tetragonal LaNi2Zn2 in I4/mmm by r2SCAN => Ni quadrupolar coupling constant C_Q (absolute value) 11.1 MHz, position of the highest-frequency peak in the nickel NQR spectrum 5.57 MHz, Zn-site V_zz -0.30 ×10²¹ V/m², η_Q(Zn) 0.00, Zn quadrupolar coupling constant C_Q (absolute value) 0.898 MHz, position of the highest-frequency peak in the zinc NQR spectrum 0.269 MHz
orthorhombic BaAgAuZn2 in Imm2 by r2SCAN => N(E_F) with SOC 0.45 per eV per atom
hexagonal SrRh6Si3As in P-6m2 by r2SCAN => L* (CIELAB colour) 78, colour parameter a* -2, CIE b* 6, CIELAB chroma C* 6
La2PtZn3Ga4 in P-4m2 by r2SCAN => small-sphere absorption in water over the 400–700 nm range 17 μm²/μm³, small-sphere absorption in water over the 700–1350 nm range 5.6 μm²/μm³
Ba2AuZn6Ga in C2/m by r2SCAN => bare conduction-electron plasma energy E_p 3.09 eV, minimum Drude plasma frequency over polarization directions 2.64 eV, energy of the lowest plasmon mode 10.42 eV, LSPR quality factor −ε′/ε″ (λ = 633 nm) 0.30, absorptance averaged over the solar spectrum in the opaque limit 38 %, daylight transmittance of a 10 nm film 23 %
tetragonal AuAs3Te4 in I4/mmm by r2SCAN+rVV10 => small-sphere absorption in water over the 400–700 nm range 4.9 μm²/μm³, small-sphere absorption in water over the 700–1350 nm range 0.98 μm²/μm³
cubic Ca6PbO8 in Fm-3m by r2SCAN shifted to the HSE06 gap => RI (long-wavelength limit) 1.87, ε_inf 3.51, refractive index at 589 nm 1.92, Abbe number (ν_d) 26, optical absorption edge at 1 μm⁻¹ (direct transitions only) 3.63 eV, calculated absorption edge offset above E_g 0.28 eV
orthorhombic Yb3Rh3Ga8 in Immm by r2SCAN => interband part of Im ε(ω) at a photon energy of 0.5 eV 102, interband part of Im ε(ω) at a photon energy of 0.75 eV 55, interband part of Im ε(ω) at a photon energy of 1 eV 35, interband part of Im ε(ω) at a photon energy of 1.25 eV 33, interband part of Im ε(ω) at a photon energy of 1.5 eV 22, interband part of Im ε(ω) at a photon energy of 2 eV 17
orthorhombic MgPd4Te in Amm2 by r2SCAN => cell volume per atom 16.4 Å³/atom
triclinic C10H8CoN8O2 in P-1 by r2SCAN+rVV10 => elastic tensor component C45 -0.6 GPa, elastic tensor component C46 1.0 GPa, elastic tensor component C56 1.5 GPa
monoclinic SiBrCl in Cc by r2SCAN+rVV10 => Si-site V_zz -4.68 ×10²¹ V/m², η_Q(Si) 0.68, Br-site V_zz 46.5 ×10²¹ V/m², η_Q(Br) 0.07, Br quadrupolar coupling constant C_Q (absolute value) 347 MHz, position of the highest-frequency peak in the bromine NQR spectrum 174 MHz
C20H34N4O18U2 in P-1 by r2SCAN+rVV10 => elastic tensor component C11 22.4 GPa, elastic tensor component C12 13.5 GPa, elastic tensor component C13 14.3 GPa, elastic tensor component C22 27.6 GPa, elastic tensor component C23 12.6 GPa, elastic tensor component C33 42.1 GPa
tetragonal Cu6NbVSe8 in P-42m by r2SCAN shifted to the HSE06 gap => calculated absorption edge offset above E_g 0.48 eV, optical absorption edge at 10 μm⁻¹ (direct transitions only) 2.44 eV, direct absorption coefficient at 589 nm 0.00 per μm, photovoltaic efficiency limit of a 0.5 μm film from direct optical transitions 13.0 %
triclinic MgMn4Si8O22 in P1 by r2SCAN+U => Pugh's ratio B/G 1.78, longitudinal speed of sound 6.51 km s⁻¹, shear-wave speed c_s 3.69 km s⁻¹, average speed of sound 4.11 km s⁻¹, Debye temperature θ_D 538 K, κ_ph,min 1.5 W m⁻¹ K⁻¹
tetragonal Sc2AuZn in P4/mmm by r2SCAN => elastic tensor component C11 140 GPa, elastic tensor component C12 83.7 GPa, elastic tensor component C13 70.0 GPa, elastic tensor component C33 147 GPa, elastic tensor component C44 65.4 GPa, elastic tensor component C66 69.1 GPa
CsCuBrCl in Cmcm by HSE06 => calculated electronic band gap 3.37 eV
tetragonal BaRh4B4 in P42/n by r2SCAN => bare plasma frequency ω_pl 2.92 eV, Fermi velocity v_F (rms) 2.78 ×10⁵ m/s, product of resistivity and mean free path 18.0 ×10⁻¹⁶ Ω m², minimum plasma energy ħω_p 1.99 eV, maximum plasma frequency 4.20 eV, ρ_0λ along the best axis 9.93 ×10⁻¹⁶ Ω m²
tetragonal LaHfIn6 in P4/mmm by r2SCAN => worst-axis resistivity scaling figure of merit ρ_0 × λ 18.3 ×10⁻¹⁶ Ω m²
orthorhombic Zr6Ru5Pt in Immm by r2SCAN => interband part of Im ε(ω) at a photon energy of 0.5 eV 85, interband part of Im ε(ω) at a photon energy of 0.75 eV 45, interband part of Im ε(ω) at a photon energy of 1 eV 30, interband part of Im ε(ω) at a photon energy of 1.25 eV 25, interband part of Im ε(ω) at a photon energy of 1.5 eV 25, interband part of Im ε(ω) at a photon energy of 2 eV 17
orthorhombic Mg14ZnCrO16 in Pmmm by r2SCAN+U => mean net atomic charge of Mg from Bader analysis 1.74 e, mean net atomic charge of Zn from Bader analysis 1.29 e, mean net atomic charge of Cr from Bader analysis 1.42 e, mean net atomic charge of O from Bader analysis -1.70 e
orthorhombic C14H22N2Sn in Cmcm by r2SCAN+rVV10 => effective mass of holes in the b direction 0.73 m₀, hole mass along the a-axis 1.1 m₀, hole mass parallel to the c-axis 22 m₀
orthorhombic KHoMo2O8 in Pbcn by r2SCAN (remark: 4f levels left out) => linear pressure coefficient of E_g -0.7 meV/GPa, calculated bandgap volume deformation potential α_V 0.02 eV, calculated derivative of the smallest direct gap with respect to ln V 0.02 eV, inverse volume compressibility 32.1 GPa
monoclinic Sc2Ni2Al in C2/c by r2SCAN => n(Sc 3d) per atom summed over filled states 1.8, mean energy of the filled scandium 3d states measured from the Fermi level -2.00 eV, n(Ni 3d) per atom summed over filled states 8.9, mean energy of the filled nickel 3d states measured from the Fermi level -2.22 eV, n(Al 3p) per atom summed over filled states 2.7, mean energy of the filled aluminum 3p states measured from the Fermi level -2.75 eV
triclinic Li5Ni3Mn2O10 in P-1 by r2SCAN+U => shortest Mn–O distance 1.85 Å, shortest Ni–O distance 1.92 Å, shortest Li–O distance 1.99 Å
monoclinic C10H18N2O3 in P21 by r2SCAN+rVV10 shifted to the HSE06 gap => RI (long-wavelength limit) 1.58, ε_inf 2.50, refractive index at 589 nm 1.59, zero-frequency electronic birefringence Δn(0) 0.020, birefringence at 589 nm 0.020, Abbe number (ν_d) 64
trigonal Au3Bi5Sb in P31m by r2SCAN+rVV10 => Re ε_r at 633 nm wavelength -27, imaginary part of the dielectric function at 633 nm 23
rhombohedral Ta3Fe8Pt in R3m by r2SCAN => ΔH_f -0.15 eV atom⁻¹
orthorhombic RhIn3 in Cmcm by r2SCAN => shortest Rh–In distance 2.75 Å
tetragonal Sr2Pd4GeP3 in P-4m2 by r2SCAN => Re ε_r at 633 nm wavelength -8.3, imaginary part of the dielectric function at 633 nm 10
MgCr3(SO4)3(SeO4)3 in P1 by r2SCAN+U => elastic tensor component C11 97.9 GPa, elastic tensor component C12 24.5 GPa, elastic tensor component C13 40.5 GPa, elastic tensor component C22 100 GPa, elastic tensor component C23 41.6 GPa, elastic tensor component C33 90.6 GPa
orthorhombic Hf2ZrP in Cmcm by r2SCAN => bulk modulus K 138 GPa
monoclinic AgMg(SeO3)2 in C2/m by r2SCAN => shear modulus 22.8 GPa, Young's modulus 59.8 GPa, negative ratio of transverse to axial strain 0.31, density 4.38 g/cm³, inverse volume compressibility 40.7 GPa, universal anisotropy 2.9